Calculated properties

Formula & Space group & Case & Functional & Remark & Result \\
\hline
PdPt3SiGe3 & Pm & -1.5% biaxial strain in the (001) plane, other dimensions held & DFT-PBEsol & - & N(E) within ~0.2 eV of E$_{F}$ 0.271 states/eV per atom; energy relative to the unstrained structure 9.009 meV atom⁻¹; half-trace of the in-plane stress tensor (compression negative) -6.089 GPa \\
Co3Cu3Sn2 & R-3m & - & DFT (r2SCAN) & - & N(E) within ~0.2 eV of E$_{F}$ 0.490 states/eV per atom; spin polarisation near the Fermi level -41.55 %; largest on-site spin moment 1.822 μ_B \\
ClZr & - & atomically thin sheet & DFT (LDA) & - & N(E) within ~0.2 eV of E$_{F}$ 0.250 states/eV per atom \\
Al$_{6}$TaTi & Cmmm & -3% biaxial strain in the (010) plane & LAK & - & N(E) within ~0.2 eV of E$_{F}$ 0.227 states/eV per atom \\
FeNiB2 & Amm2 & -1% uniaxial strain along [010] & DFT-PBEsol & - & N(E) within ~0.2 eV of E$_{F}$ 0.460 states/eV per atom; average band velocity magnitude at E$_{F}$ 2.892 10⁵ m/s; spin polarisation near the Fermi level 5.60 %; largest on-site spin moment 0.806 μ_B; energy relative to the unstrained structure 0.609 meV atom⁻¹; σ$_{uniaxial}$ (tensile > 0) -2.333 GPa \\
Ni$_{2}$Pt & Immm & - & DFT-PBEsol & - & N(E) within ~0.2 eV of E$_{F}$ 1.545 states/eV per atom; average band velocity magnitude at E$_{F}$ 2.623 10⁵ m/s; spin polarisation near the Fermi level -71.48 %; largest on-site spin moment 0.731 μ_B \\
Si3CGe2 & Imm2 & +1.5% biaxial strain in the (001) plane & DFT-PBE & - & N(E) within ~0.2 eV of E$_{F}$ 0.075 states/eV per atom \\
MoP$_{2}$V & Imm2 & on the lattice of NbVP2 & DFT-PBE & - & N(E) within ~0.2 eV of E$_{F}$ 0.586 states/eV per atom; average band velocity magnitude at E$_{F}$ 3.344 10⁵ m/s \\
IrO2 & P42/mnm & - & DFT-PBEsol & - & N(E) within ~0.2 eV of E$_{F}$ 0.474 states/eV per atom \\
CeCsO$_{2}$ & P4/mmm & -1% uniaxial strain along [001] & DFT (r2SCAN) & doubtful & N(E) within ~0.2 eV of E$_{F}$ 0.362 states/eV per atom; spin polarisation near the Fermi level 74.56 % \\
alpha-Ti & P63/mmc & - & revTPSS & - & N(E) within ~0.2 eV of E$_{F}$ 1.021 states/eV per atom \\
NbNi$_{2}$Si$_{4}$Ti & P2/m & - & DFT-PBEsol & - & N(E) within ~0.2 eV of E$_{F}$ 0.549 states/eV per atom \\
RhRu$_{4}$ & R$\bar{3}$m & on the lattice of RhCo4 & DFT-PBEsol & doubtful & N(E) within ~0.2 eV of E$_{F}$ 0.826 states/eV per atom \\
MnTe & P6$_{3}$/mmc & - & DFT-PBE & doubtful & N(E) within ~0.2 eV of E$_{F}$ 0.328 states/eV per atom \\
PtAgCuAl & Pmmm & +1.6% uniaxial strain along [010], other dimensions held & DFT-PBEsol & - & N(E) within ~0.2 eV of E$_{F}$ 0.381 states/eV per atom; average band velocity magnitude at E$_{F}$ 6.951 10⁵ m/s; energy relative to the unstrained structure 2.381 meV atom⁻¹; σ$_{uniaxial}$ (tensile > 0) 3.394 GPa \\
Co$_{3}$Cu$_{2}$ & P$\bar{3}$m1 & +1.2% uniaxial strain along [0001] & DFT-PBEsol & - & N(E) within ~0.2 eV of E$_{F}$ 0.702 states/eV per atom; spin polarisation near the Fermi level -51.18 %; largest on-site spin moment 1.567 μ_B; energy relative to the unstrained structure 1.385 meV atom⁻¹; σ$_{uniaxial}$ (tensile > 0) 3.642 GPa \\